{"compound": "Sc5ZrRu6", "space_group": "Immm", "method": "HISS", "density of states within about 0.4 eV of the Fermi level [states/eV per atom]": 0.457}
{"compound": "hexagonal Sc6Sb2P", "space_group": "P-62m, No. 189", "system": "neutral point defect V_{Sb}, 27-atom host supercell", "method": "r2SCAN+rVV10", "remark": "doubtful: the average over energy may be far from the value at the Fermi level itself, and can even change the other way", "density of states within about 0.4 eV of the Fermi level [states/eV per atom]": 1.037}
{"compound": "Ca2LaYGa4Si4", "space_group": "C2/m", "method": "PBEsol", "density of states within about 0.4 eV of the Fermi level [states/eV per atom]": 0.362}
{"compound": "BaPd2PSb", "space_group": "Fmmm", "method": "LDA", "density of states within about 0.4 eV of the Fermi level [states/eV per atom]": 0.449}
{"compound": "orthorhombic TiRh6Al5", "space_group": "Cmmm, No. 65", "method": "HSE06", "density of states within about 0.4 eV of the Fermi level [states/eV per atom]": 0.328}
{"compound": "full-Heusler FeCo2Ga", "method": "r²SCAN", "density of states within about 0.4 eV of the Fermi level [states/eV per atom]": 0.465, "spin polarisation near the Fermi level [%]": -14.63, "largest spin moment on one atom [μB]": 2.914}
{"compound": "orthorhombic PuCo2Si2", "space_group": "Fmmm, No. 69", "system": "neutral point defect Co_{Pu}, 30-atom host supercell", "method": "GAM", "density of states within about 0.4 eV of the Fermi level [states/eV per atom]": 1.479, "spin polarisation near the Fermi level [%]": 16.09, "net spin moment of the cell [μB]": 4.522, "largest spin moment on one atom [μB]": 5.058}
{"compound": "Mg3Y4Ru2", "space_group": "P2/m", "system": "neutral Mg-on-Ru antisite, 36-atom cell", "method": "r²SCAN", "density of states within about 0.4 eV of the Fermi level [states/eV per atom]": 0.772}
{"compound": "orthorhombic LuScNi2Ga4", "space_group": "Amm2, No. 38", "method": "HSE06", "density of states within about 0.4 eV of the Fermi level [states/eV per atom]": 0.313, "shear modulus (Hill average) [GPa]": 66.48, "Young's modulus (Hill average) [GPa]": 166.4, "highest zone-centre vibration of the computed cell [cm⁻¹]": 243.6, "energy of mixing from ScNiGa2 and LuNiGa2 in the Cmcm structure [meV/atom]": 3.901, "Poisson's ratio (Hill average)": 0.252}
{"compound": "tetragonal Pd5Au2Al", "space_group": "I4/mmm, No. 139", "method": "GAM", "density of states within about 0.4 eV of the Fermi level [states/eV per atom]": 0.763}
{"compound": "rhombohedral BaLa2Co", "space_group": "R3m, No. 160", "system": "point defect Ru_{Co}, 1 out of 7", "method": "HSE06", "density of states within about 0.4 eV of the Fermi level [states/eV per atom]": 0.828}
{"compound": "Ir2Pt", "space_group": "Cmcm", "method": "HSE06", "density of states within about 0.4 eV of the Fermi level [states/eV per atom]": 0.852}